First-principles data

Compound, Space group, Case, Method, Remark, Result
InNaK2Br4, P2/m, "Mg_{Na}, 1 out of 4", mBEEF, -, total magnetic moment per cell 0.997 μ_B; highest spin moment of any atom 0.056 μ_B
MgB4, Pnma, "Ta substituting for Mg, 1 in 8", SCAN, -, total magnetic moment per cell 0.926 μ_B; highest spin moment of any atom 0.445 μ_B
ordered Ge0.75Si0.25, P3m1, "P_{Si} (site 1 of 4), 1 out of 12", DFT-r2SCAN, doubtful, total magnetic moment per cell 0.250 μ_B; highest spin moment of any atom 0.023 μ_B
LiK2Sb, Cmcm, "Zn_{Li}, 1 out of 8", mBEEF, "doubtful: the moment doesn't fit the electron count, so bands are partly filled on this k-mesh", total magnetic moment per cell 0.750 μ_B; highest spin moment of any atom 0.059 μ_B
CaSiN2, I-42d, "neutral Va_{Si}, supercell size: 64 atoms", DFT-r2SCAN, -, total magnetic moment per cell 4 μ_B; highest spin moment of any atom 0.585 μ_B
VAlO4, F-43m, "P_{O}, 1 out of 16", DFT-PBEsol, -, total magnetic moment per cell 1 μ_B; highest spin moment of any atom 0.431 μ_B
3R-AlCuO2, -, "W_{Al}, 1 out of 13", DFT-r2SCAN, -, total magnetic moment per cell 3 μ_B
Cs2Sr2AsBi, P4mm, "neutral Va_{As}, supercell size: 24 atoms", DFT-PBEsol, -, total magnetic moment per cell 1 μ_B; highest spin moment of any atom 0.039 μ_B